Calculated properties

r²SCAN run on NiLa5Ge3 in P6_3/mcm, No. 193 finished: formation energy = -0.71 eV per atom
r²SCAN run on Zr2Y in Cmcm, No. 63 finished: formation energy = 0.09 eV per atom
r2SCAN+rVV10 run on K2PoCl8 in C2/m finished: formation energy = -1.30 eV per atom
r²SCAN run on FrAl(SO4)2 in P-3 finished: formation energy = -2.05 eV per atom
r²SCAN run on Zn9Au6Ca2 in P6/mmm, No. 191 finished: formation energy = -0.33 eV per atom
r²SCAN run on Rh5VTi6 in Immm, No. 71 finished: formation energy = -0.73 eV per atom
r²SCAN run on BaPd5Al2 in Immm finished: formation energy = -0.71 eV per atom
r²SCAN run on ordered Sc3Se0.5S1.5 in P2_1/m, No. 11 finished: formation energy = -1.59 eV per atom
r2SCAN+rVV10 run on C7H12N2O6 in P2_1, No. 4 finished: formation energy = -0.56 eV per atom
r²SCAN run on Ru2SrNaO8 in I-4, No. 82 finished: formation energy = -1.48 eV per atom
r²SCAN run on Ag4Sr3Ba2 in P2_1/c, No. 14 finished: formation energy = -0.25 eV per atom
r²SCAN run on Zr5Sc in Cmmm, No. 65 finished: formation energy = 0.07 eV per atom
r2SCAN+rVV10 run on UIBr6 in C2/m finished: formation energy = -1.03 eV per atom
r²SCAN run on FeTi2Zr in P4/mmm, No. 123 finished: formation energy = -0.04 eV per atom
r2SCAN+rVV10 run on ThInCsCl6 in P-31c, No. 163 finished: formation energy = -2.15 eV per atom
r²SCAN run on DyNaSeS in R3m, No. 160 finished: formation energy = -2.07 eV per atom
r²SCAN run on GaPt5Sc in P4/mmm, No. 123 finished: formation energy = -0.85 eV per atom
r2SCAN+rVV10 run on AuKS2 in P4/mbm, No. 127 finished: formation energy = -0.69 eV per atom
r²SCAN run on ZnIr3La2Ge4 in P-4m2, No. 115 finished: formation energy = -0.76 eV per atom
r²SCAN run on In5Rh6Mg in Cmmm, No. 65 finished: formation energy = -0.57 eV per atom
r²SCAN run on Sc6GeSe2S3 in C2/m, No. 12 finished: formation energy = -1.85 eV per atom
r2SCAN+rVV10 run on PuCl6 in R-3, No. 148 finished: formation energy = -1.44 eV per atom
r2SCAN+rVV10 run on C12H8O2S in P21 finished: formation energy = -0.12 eV per atom
r²SCAN run on Al11Zn18 in Cm, No. 8 finished: formation energy = 0.10 eV per atom